Simulation summary

When tetragonal K₂Cu₃Se₃ (P4/nmm, tetragonal) is calculated with PBE, the V/N is 22.8 Å³ per atom.
We ran rev-vdW-DF2 on 2H-CdI2 (P-3m1) and found that its mass density is 5.63 g/cm^3. As measured, it has a density of 5.67 g/cm³ (α (C6)).